DFT-PBEsol gives CoMnNi<sub>2</sub> (110) in F-43m (film 7.9 angstroms in thickness) a γ<sub>surf</sub> of 2.22 J m-2.